[r²SCAN+rVV10] triarsenic acid (P-1, #2): hydrostatic pressure coefficient of the energy gap = 41.5 meV/GPa, theoretical V(dE_g/dV) = -1.16 eV, theoretical derivative of the smallest direct gap with respect to ln V = -1.13 eV, bulk modulus B = 28.0 GPa
[DFT-r2SCAN] ReRh2Ti3 (P4/mmm, #123): optical reflectivity R at 450 nm = 53 %, optical reflectivity R at 550 nm = 57 %, optical reflectivity R at 633 nm = 55 %, optical reflectivity R at 650 nm = 55 %
[DFT-r2SCAN] Ca4Ni (Pm-3m, #221): Ca 3d partial density of states at the Fermi level per eV per Ca atom = 0.51, Ni 3d partial density of states at the Fermi level per eV per Ni atom = 0.21
[DFT-r2SCAN] Ag3Au4Ge (I4/mmm, #139): V_zz at the Ge nucleus = 2.80 ×10²¹ V/m², asymmetry parameter η of the Ge EFG tensor = 0.00, abs(C_Q) for Ge = 13.3 MHz, highest nuclear quadrupole resonance frequency of germanium = 2.21 MHz
[r²SCAN+rVV10] Br8CsH2Re (C2/m, #12): theoretical VBM–CBM gap = 0.0 eV
[r²SCAN+rVV10] AgCdCl5Hg (C2/c, #15): E_f = -0.9 eV atom⁻¹
[DFT-r2SCAN] Pt6TiZn (P4/mmm, #123) (remark: metallic, and in good metals electrons carry most of the heat): κ_el at room temperature from the Wiedemann–Franz relation = 37 W/(m K), K/μ = 2.52, longitudinal sound velocity = 4.59 km s⁻¹, S-wave velocity V_S = 2.34 km s⁻¹, average sound speed v_avg = 2.62 km s⁻¹, Debye temp. = 317 K, minimum phonon thermal conductivity = 0.85 W/(m K)
[DFT-r2SCAN] AgMg5Rh2 (Pbam, #55): average Bader volume per Mg atom = 6.2 Å³, average Bader volume per Rh atom = 36.5 Å³, average Bader volume per Ag atom = 30.3 Å³
[r²SCAN+rVV10] CuGaHg2Se4 (I-42m, #121): C11 = 74.0 GPa, C12 = 51.0 GPa, C13 = 54.2 GPa, C33 = 81.3 GPa, C44 = 24.2 GPa, C66 = 29.0 GPa
[DFT-r2SCAN] Cu3Se8 (R-3, #148): imaginary part of the interband dielectric function at 0.5 eV = 40, imaginary part of the interband dielectric function at 0.75 eV = 21, imaginary part of the interband dielectric function at 1 eV = 14, imaginary part of the interband dielectric function at 1.25 eV = 10, imaginary part of the interband dielectric function at 1.5 eV = 6.6, imaginary part of the interband dielectric function at 2 eV = 4.0
[DFT-r2SCAN] CuInTi (Cmcm, #63): net spin moment = 0.0 Bohr magnetons per atom
[DFT-r2SCAN] Ca2Ga3La (Cmmm, #65): E_f = -0.5 eV atom⁻¹
[DFT-r2SCAN] HfIrTi2 (Immm, #71): Hf 5d partial density of states at the Fermi level per eV per Hf atom = 0.43, Ti 3d partial density of states at the Fermi level per eV per Ti atom = 0.78, Ir 5d partial density of states at the Fermi level per eV per Ir atom = 0.36
[DFT-r2SCAN] Cu2MgMnS4 (I-42m): density of states at the Fermi energy = 0.33 per eV per atom
[DFT-r2SCAN] Ag2ZnP2O7 (P42/mnm): E_f = -1.8 eV atom⁻¹
[DFT-r2SCAN] PbFCl-type lanthanum fluorosulfide: K/μ = 2.10, longitudinal sound velocity = 5.41 km s⁻¹, S-wave velocity V_S = 2.92 km s⁻¹, average sound speed v_avg = 3.26 km s⁻¹, Debye temp. = 363 K, minimum phonon thermal conductivity = 0.88 W/(m K)